| formula | space group | case | functional | plasma frequency of the conduction electrons [eV] |
|---|---|---|---|---|
| Na₃Pt₂B (sodium platinum boride) | #127 | - | r2SCAN, from the optical spectrum | 3.84 |
| ThGeTe | #139 | - | r2SCAN+D4, from the optical spectrum | 3.35 |
| Pb₂SbTe | #166 | - | r2SCAN, from the optical spectrum | 5.87 |
| Ta₂WTe₆ (tantalum tungsten telluride) | #156 | - | r2SCAN, from the optical spectrum | 2.11 |
| LuY2C6 | I4/mmm | - | r2SCAN, from the optical spectrum | 7.03 |
| Sc-Nb-Ni compound ScNbNi₆ | #25 | - | r2SCAN, from the optical spectrum | 3.17 |
| ZrCl3 | P63/mcm | wavelength: 633, thickness: 10 | r2SCAN, from the optical spectrum | 2.75 |
| Nb-Zn-Al compound NbZn₂Al | #123 | - | r2SCAN, from the optical spectrum | 4.90 |
| Li₂NiSi (lithium nickel silicide) | #216 | - | r2SCAN, from the optical spectrum | 7.05 |
| Li-Hg-Zn compound Li₂HgZn | #216 | - | r2SCAN+rVV10, from the optical spectrum | 7.79 |
| Li12CaHg | Fm-3c | - | r2SCAN, from the optical spectrum | 4.45 |
| PdTe₃Se₂ | #164 | wavelength: 633, thickness: 10 | r2SCAN, from the optical spectrum | 2.26 |
| Mg-Hg-In compound Mg₃Hg₂In | #51 | wavelength: 250, thickness: 10 | PBEsol, from the optical spectrum | 7.90 |
| Y₂AsPo₅ | #38 | - | r2SCAN+rVV10, from the optical spectrum | 5.07 |
| Mg₂AlSi₃ (magnesium aluminum silicide) | #123 | wavelength: 310, thickness: 10 | r2SCAN, from the optical spectrum | 10.03 |
| Ba-Ir-In compound BaIrIn₄ | #51 | - | r2SCAN, from the optical spectrum | 3.34 |